{"compound": "low-cristobalite SiO₂(101) (single-silanol coverage: 4.9 nm⁻²)", "system": "band of the Si-O stretch of OH bonded to Si (mixed with the motion of the slab's own bonds; 2 modes per cell) at the reacting site before the step O-HfCl3* + iPrOH → O-HfCl2(OiPr)* + HCl (earlier: HfCl4 binds at O-H and loses Cl as HCl), cell area 1.6 nm²", "method": "PBEsol", "remark": "not checked against measurements", "infrared intensity (per cell, field normal to the surface) [km/mol]": 3.9}
{"compound": "otherwise H-covered Si(110)", "system": "band of the bend of SiH bonded to Ge and two Si (2 modes per cell) beside the reacting site before the step SiH2Cl2(g) → SiH2Cl* + Cl* (at two bonded surface atoms (bare Ge and bare Ge)), 1.3 nm² cell", "method": "PBEsol", "remark": "not checked against measurements; rough, from few k-points", "infrared intensity (per cell, summed over both in-plane directions) [km/mol]": 450}